Computed values

AlP (F-43m) with Be on 1.56% of the Al sites (3.8×10²⁰ cm⁻³), periodic array of neutral dopants, at the undoped r2SCAN lattice, no spin-orbit coupling by HSE06 on r²SCAN geometries (remark: this method missed its lab check) -> m*$_{h}$,opt 0.618 m₀, plasma energy E$_{p}$ without background dielectric screening 0.921 eV
C$_{2}$H$_{4}$ + chlorinated monoclinic HfO$_{2}$(-111) system with 2.3 terminal and 6.9 bridging Cl per nm², coverage 0.76 per nm², intact by r²SCAN+rVV10 -> closest nonbonded contact between adsorbate C and surface Cl 3.30 Å, largest change in C–C bond distance upon adsorption 0.001 Å, maximum change in C–H bond length upon adsorption 0.001 Å
amorphous ternary oxide containing indium and zinc in a mole ratio of 1 to 2, O atom (bonded to 2 In and 1 Zn at 2.02 to 2.20 Å), defect-free, quenched sample 7 by r2SCAN meta-GGA (remark: such values missed their lab check; a learned potential made the glass) -> ¹⁷O C_Q 3.34 MHz, asymmetry parameter of the nuclear quadrupole interaction 0.69
reaction of gaseous Pt(CH$_{3}$)$_{2}$(cod) with SiCl$_{4}$ to give Pt(CH$_{3}$)(cod)Cl and SiCl$_{3}$CH$_{3}$, cod: 1,5-cyclooctadiene by PW6B95-D3(BJ)//ωB97X-D3(BJ) (remark: not checked against measurements; part of the path wasn't followed, so the barrier may be higher) -> Δ‡H at 298 K (singlet PES, referenced to separated reactants) 115.0 kJ mol⁻¹
single Ti atom on unsupported pristine trigonal-prismatic (1H) monolayer WSe$_{2}$ at 4% equibiaxial tensile strain, at its deepest site by r²SCAN+rVV10 (remark: at its deepest site the atom has taken the place of one W, which it pushed off) -> normal distance to the central plane of the 2D layer 0.00 Å, Bader charge of Ti 1.43 e, Hirshfeld moment on Ti 0.00 Bohr magnetons, net spin magnetization 0.0 Bohr magnetons, d$_{min}$(Ti–Se) 2.42 Å, d$_{min}$(Ti–W) 2.47 Å
amorphous phase of In-Ga-Zn-O with 4:1:1 cation stoichiometry, O atom (bonded to 4 In; 3.61 Å from the defect) at an O vacancy holding one H (charge -1; as H on metal; the missing O was bonded to 4 In; nearest metals In at 1.9 Å, In at 1.9 Å, In at 2.2 Å, In at 2.7 Å and In at 3.9 Å) by r2SCAN meta-GGA (remark: such values missed their lab check; a learned potential made the glass; it may ionize in a larger cell; metals trap two of the electrons, and in HSE06 such forms are almost never as stable as charge +1) -> ¹⁷O C_Q 1.81 MHz, asymmetry parameter of the nuclear quadrupole interaction 0.69
4H-silicon carbide, (Cl$_{\mathrm{C}}$ + V$_{\mathrm{Si}}$) complex, on the hexagonal site of Si and the quasi-cubic site of C, net spin 1 μB at charge +2 and 2 μB at charge +1 by DD-r²SCAN (remark: the spin is unsure; may be a broken-symmetry spin state; such values missed their lab check) -> Franck–Condon energy E$_{FC}$ in final charge state +2, from the ground-state geometry of initial charge state +1 0.36 eV, Huang–Rhys S of the final charge state +2 after a vertical transition at the geometry of charge state +1 5.6, effective phonon energy at charge +2, +2/+1 configuration coordinate 55 meV, Franck–Condon energy E$_{FC}$ in final charge state +1, from the ground-state geometry of initial charge state +2 0.29 eV, Huang–Rhys S of the final charge state +1 after a vertical transition at the geometry of charge state +2 4.7, effective phonon energy at charge +1, +2/+1 configuration coordinate 50 meV
beta-silicon nitride, (Hf$_{\mathrm{Si}}$ + Mg$_{\mathrm{Si}}$) complex, charge -1, spin 1/2, about Cs symmetry, nucleus: N with 3 Si at 1.72 to 1.74 Å, 2.73 Å from the atom with the most spin, mean of 2 alike by DD-PBE0 on HSE06 geometries -> ¹⁴N isotropic hyperfine coupling constant 1.81 MHz, ¹⁴N dipolar HFCC A$_{dip}$ (A∥ = A$_{iso}$ + 2A_dip) 1.28 MHz, ¹⁴N nuclear quadrupole coupling constant -2.31 MHz, ∫(ρ↑ − ρ↓) dV over the atom's Voronoi cell 0.018 electrons
*AlH(CH$_{3}$)$_{2}$ decomposition to *AlH(CH$_{3}$) + *CH$_{3}$ over the Al-terminated (100) facet of RuAl already covered by 22.3 Ru adatoms per nm², 1.07 nm² cell by optB88-vdW//rev-vdW-DF2 (remark: the same calculation in rev-vdW-DF2 missed its lab check on clean surfaces' barriers; a bond is so stretched that an adsorbate may be little more than its pieces; the program warned about an electronic state; an adsorbed state may be short-lived; it may split as it lands; the layer has a lower arrangement that the search missed; the layer is metastable; further bonds break past the saddle) -> reaction barrier measured from the adsorbed reactant 0.07 eV
Cu (copper) (Fm-3m, #225), cleavage through a sheet of interstitial O in the (100) plane, 3.92 O per nm² or 1 per 4 primitive cells of the plane, neutral cell, cut between atomic planes 1.79 Å apart by r2SCAN meta-GGA (remark: not checked against measurements) -> change in relaxed work of separation per O atom (bulk-to-surface segregation energy, negative if embrittling) -2.41 eV, relative change in relaxed work of separation with respect to the pure crystal -43.4 %, ideal work of separation to form two relaxed surfaces 1.968 J/m²
Ru (ruthenium) (P6$_{3}$/mmc, #194), C-O pair (interstitial C and interstitial O), 96-site supercell, 3.16 Å apart, sharing 1 host neighbour, C beside 6 Ru, O beside 4 Ru by PBEsol on rescaled r²SCAN geometries (remark: not checked against measurements; may not be converged with the cell's size) -> binding energy (positive for attraction) -0.168 eV
amorphous phase of In-Ga-Zn-O with 5:1:3 cation stoichiometry, In atom (bonded to 5 O at 2.09 to 2.21 Å), defect-free, quenched sample 5 by HSE06 on r²SCAN geometries (remark: such values missed their lab check, which had only other elements; a learned potential made the glass) -> QCC C_Q for In-115 246 MHz
amorphous phase of In-Ga-Zn-O with 3:1:1 cation stoichiometry, Zn atom (bonded to 4 O; 3.38 Å from the defect) at an O vacancy (charge +2; the missing O was bonded to 2 In and 1 Ga; nearest metals Ga at 1.7 Å, In at 2.1 Å, In at 2.3 Å, In at 3.2 Å and Ga at 3.3 Å) by r2SCAN meta-GGA (remark: not checked against measurements; a learned potential made the glass; without the cell's charged background, about 0.2 eV higher per unit of positive charge; with the core hole its sign may differ) -> initial-state Zn 1s core-level shift (CLS) from the mean Zn binding energy in the defect-free film -0.49 eV, defect-induced initial-state shift in the Zn 1s binding energy of the same atom -0.01 eV
2H-molybdenum disulphide, (Cl$_{\mathrm{S}}$ + Nb$_{\mathrm{Mo}}$) complex, 2H polytype, at the measured lattice, charge 0, atom: Nb with 5 S at 2.43 to 2.44 Å and 1 Cl at 2.50 Å, part of the defect by HSE06 ΔSCF on r²SCAN geometries (remark: such values missed their lab check, which had only other elements) -> ΔE$_{B}$(Nb 3d) relative to Nb_Mo (q = -1) 0.67 eV
gaseous Ni(CO)2(N2), name: dicarbonyl(dinitrogen)nickel by binary-encounter-Bethe (BEB) theory on G0W0 levels//ωB97X-D3(BJ) (remark: not checked against measurements) -> total electron-impact ionization cross section Q$_{ion}$(8 eV) 0.00329 Å², total electron-impact ionization cross section Q$_{ion}$(10 eV) 0.477 Å², total electron-impact ionization cross section Q$_{ion}$(12 eV) 1.00 Å², total electron-impact ionization cross section Q$_{ion}$(15 eV) 1.69 Å², total electron-impact ionization cross section Q$_{ion}$(20 eV) 3.70 Å², total electron-impact ionization cross section Q$_{ion}$(30 eV) 7.55 Å²
α-Al2O3 (R-3c), Ag on Al's site, charge -1, spin 1/2, about C1 symmetry, nucleus: O with 3 Al at 1.83 to 1.97 Å and 1 Ag at 2.17 Å, 2.17 Å from the atom with the most spin by HSE06 hybrid DFT -> spin-up minus spin-down p occupation in the atom's PAW sphere 0.117 electrons
scandium-doped ZrO$_{2}$ in the polar Pca2_1 phase, Sc on 12.5% of cation sites with compensating V_O on 3.12% of O sites, (001) film at +2% biaxial strain, one quasi-random Zr28Sc4O62 cell, uniform polarization reversal through the tetragonal structure by r²SCAN+rVV10 (remark: not checked against measurements; the polar phase is strongly distorted; the tetragonal structure is distorted) -> end-point energy difference of the switching path (final minus initial) at fixed dopant arrangement 4.1 meV per formula unit, P$_{s}$ along c (ΔP/2) 34.9 μC/cm2
ordered GeSe$_{0.25}$S$_{0.75}$ (P-1, #2), As$_{\mathrm{Ge}}$, an ordered alloy, on the 2i site with 2 S + 1 Se neighbours at a mean 2.47 Å by r²SCAN+rVV10 with HSE06 band edges (remark: this method missed its lab check) -> E(+/-) - E$_{VBM}$ 1.01 eV, E$_{CBM}$ - E(+/-) 0.61 eV
[Sn(C$_{2}$O$_{4}$)(OH)$_{3}$(H$_{2}$O)]− in water, distorted octahedral, singlet, ligand bound by 2 carboxyl O; ligand, in any protonation state: oxalate by ωB97M-V/SMD//B3LYP-D4 with no outer waters -> HOMO energy level (E$_{HOMO}$) -10.160 eV, E$_{LUMO}$ (possibly a diffuse state) 0.340 eV, ΔG$_{solv}$ (implicit solvent) -342.6 kJ mol⁻¹, dipole moment in the center-of-mass frame 16.56 D
diamond-cubic germanium, (N$_{\mathrm{Ge}}$ + V$_{\mathrm{Ge}}$) complex, at the measured lattice, charge -2, spin 1/2, about Cs symmetry, nucleus: Ge with 3 Ge at 2.48 to 2.53 Å, with the most spin, mean of 2 alike by DD-PBE0 on HSE06 geometries (remark: probably depends on the cell's size; sensitive to the k-mesh) -> ∫(ρ↑ − ρ↓) dV over the atom's Voronoi cell 0.141 electrons
transition state for the gas-phase protolysis reaction In(CH$_{3}$)$_{2}$I + HI → In(CH$_{3}$)I$_{2}$ + CH$_{4}$, singlet path by ωB97X-D3(BJ) -> H···C separation in the nascent bond 1.64 Å, H–C Mayer bond order (forming bond) 0.23
one Cl atom replacing one O atom in amorphous In-Zn oxide (In:Zn atomic ratio 1:5), mean over sites by r2SCAN meta-GGA (remark: a learned potential made the glass; not checked against measurements; some sites trap no further electrons; some of its traps are shallow in r2SCAN, and may ionise in a larger cell) -> E$_{CBM}$ - E(+/-) -1.37 eV
monoclinic zirconium dioxide (P2$_{1}$/c, #14), C$_{\mathrm{i}}$, net spin 0 μB at charge +4 and 1 μB at charge +3, in a metastable form at charge +3 by r2SCAN meta-GGA (remark: one charge is never the lowest (negative U); from an extrapolated curve; such barriers missed their lab check, and real ones can be far lower) -> classical electron capture barrier at charge +4 from the configuration coordinate diagram 0.13 eV
MoO$_{2}$Cl$_{2}$(a) → MoOCl$_{2}$(a) + O(a) on the Mo(110) surface with a preadsorbed aluminum density of 14.3 atoms/nm², 1.12 nm² cell by RPBE//rev-vdW-DF2 -> E$_{TS}$ − E(gas-phase reactant) -1.49 eV, coverage-induced shift of the transition-state energy from its clean-surface value, both relative to the gas phase 1.31 eV